{"compound": "Pd4Pt2Bi", "space_group": "C2/m", "method": "r2SCAN meta-GGA", "absorptive part of the interband relative permittivity at 3 eV": 11, "absorptive part of the interband relative permittivity at 5 eV": 6.1}
{"compound": "Na8As2S", "space_group": "C2/m", "method": "HSE06 hybrid DFT", "calculated VBM–CBM gap [eV]": 0.82}